## tetragonal Zr₆AuAg (100) surface (I4/mmm), thickness t = 6.7 Å
DFT-HSE06 results
vacuum work function: 3.80 eV

## rhombohedral Sn₃PtS₇Te (R3m)
DFT-r2SCAN results
V/N: 24.4 Å^3/atom